Calculated properties

Q: What does r2SCAN+rVV10 give for the reaction PH3(g) → PH2* + H* (dissociative adsorption; PH2 goes to the Ga atom and H to the As atom) at two bonded surface atoms (bare Ga and bare As) on clean GaAs(110), strained by +3.0% in its plane (1.44 nm² cell)?
A: The P-Ga distance at the transition state (a bond that the reaction forms) is 2.37 Å, the H-As distance at the transition state (a bond that the reaction forms) is 1.77 Å, the P-H distance at the transition state (a bond that the reaction breaks) is 1.79 Å and the lower bound on the transition state's imaginary frequency is 877 cm-1.